Task: estimate the optB88-vdW result for AlW2C [P6_3/mmc, no. 194].
Answer: mean atomic volume 13.3 Å3/atom

Task: estimate the PBEsol result for Cu2RbCs3P2 [Pm, no. 6].
Answer: shear sound speed (polycrystalline) 1.249 km/s and Debye temperature from elastic constants 133.6 K